Calculated properties

compound  system  method  remark  core-level Xe 3d5/2 binding energy (from the vacuum level of the adsorbate-free surface, calibrated to one measured line) [eV]
Cl-covered Si(100)-p(2×1) with all dimers doubly occupied (one Cl per dimer Si)  Xe atom (no bond to the surface) of reacted XeF2 (split into Xe (with no bond to the surface) and 2 × F (on Si)), coverage 0.85 per nm²  PBEsol ΔSCF on r2SCAN+rVV10 geometries  its lab check passed, but had no case like this; other products may be lower  675.45